Simulation summary

compound & space group & case & theory & lattice constant a [angstrom] & lattice parameter c [angstrom] & mean dopant-site bond length (CN = 12) [angstrom] & change in average atomic volume [%] \\
\hline
WPt6Cu & P4/mmm & Au substituting for Cu, 1 in 4 & DFT-r2SCAN & 3.948 & 7.711 & 2.827 & 1.249 \\